Calculated properties

MoSi2 (I4/mmm), free-standing 1.17 nm thick (001) film, 9 atomic layers, both faces Si-terminated and cut 1.29 Å above the next Mo layer, with 9.7 F atoms/nm² adsorbed in an ordered layer on the top face by DFT (r2SCAN) -> vertical distance of fluorine above the slab's uppermost atom 1.60 Å, shortest F(ads)–Si interatomic distance 1.60 Å
CuAl2 (I4/mcm), free-standing 0.57 nm thick (110) film, 5 atomic layers, both faces Al-terminated and cut 1.35 Å above the next Al layer, with 4.9 F atoms/nm² adsorbed in an ordered layer on the top face by DFT (r2SCAN) -> vertical distance of fluorine above the slab's uppermost atom 1.10 Å, shortest F(ads)–Al interatomic distance 1.85 Å